Simulation summary

According to rev-vdW-DF2, Cl(ads) on CoAl(110), Al/Co-terminated has an adsorption zero-point energy difference, adsorbed minus free state of 0.03 eV, a Bader charge on the adsorbate (net) of -0.66 e, a ΔΦ upon adsorption (1 adsorbate per 0.91 nm²) of -0.04 eV and an upper end of the adsorbate's harmonic vibrational spectrum of 229 cm^-1.
At the rev-vdW-DF2 level, MoI3 adsorbed on Si-terminated tetragonal MoSi2(112) shows an adsorption zero-point energy difference, adsorbed minus free state of 0.03 eV, a Bader charge on the adsorbate (net) of -0.77 e, a ΔΦ upon adsorption (1 adsorbate per 1.24 nm²) of 0.34 eV and an upper end of the adsorbate's harmonic vibrational spectrum of 230 cm^-1.
According to rev-vdW-DF2, I(ads) on Al3Sc(111), Al/Sc-terminated has an adsorption zero-point energy difference, adsorbed minus free state of 0.01 eV, a Bader charge on the adsorbate (net) of -0.63 e, a ΔΦ upon adsorption (1 adsorbate per 1.16 nm²) of 0.05 eV and an upper end of the adsorbate's harmonic vibrational spectrum of 103 cm^-1.
At the rev-vdW-DF2 level, Hdmap adsorbed on Si-terminated NiSi2(111) (Hdmap: 1-dimethylamino-2-propanol) shows an adsorption zero-point energy difference, adsorbed minus free state of 0.06 eV, a Bader charge on the adsorbate (net) of -0.01 e, a ΔΦ upon adsorption (1 adsorbate per 1.15 nm²) of -1.36 eV and an upper end of the adsorbate's harmonic vibrational spectrum of 3675 cm^-1.
According to rev-vdW-DF2, AlCl3 adsorbed on the Rh(111) surface (remark: some starts fell apart, so it may be short-lived) has an adsorption zero-point energy difference, adsorbed minus free state of 0.01 eV, a Bader charge on the adsorbate (net) of 0.18 e, a ΔΦ upon adsorption (1 adsorbate per 1.01 nm²) of 0.43 eV and an upper end of the adsorbate's harmonic vibrational spectrum of 505 cm^-1.
According to rev-vdW-DF2, Al(CH3CH(CH2)CH3)2(Me-amd)/IrAl(110) (Al/Ir-terminated) (Me-amd: N,N'-dimethylacetamidinate) has an adsorption zero-point energy difference, adsorbed minus free state of 0.01 eV, a Bader charge on the adsorbate (net) of 0.01 e, a ΔΦ upon adsorption (1 adsorbate per 1.79 nm²) of -0.86 eV and an upper end of the adsorbate's harmonic vibrational spectrum of 3085 cm^-1.
According to rev-vdW-DF2, NHNH_ads on copper (111) has an adsorption zero-point energy difference, adsorbed minus free state of 0.04 eV, a Bader charge on the adsorbate (net) of -0.51 e, a ΔΦ upon adsorption (1 adsorbate per 0.9 nm²) of -0.77 eV and an upper end of the adsorbate's harmonic vibrational spectrum of 3298 cm^-1.
According to rev-vdW-DF2, SiCl2F2 adsorbed on the Si-terminated (112) surface of tetragonal WSi2 has an adsorption zero-point energy difference, adsorbed minus free state of 0.02 eV, a Bader charge on the adsorbate (net) of -0.05 e, a ΔΦ upon adsorption (1 adsorbate per 1.24 nm²) of 0.07 eV and an upper end of the adsorbate's harmonic vibrational spectrum of 943 cm^-1.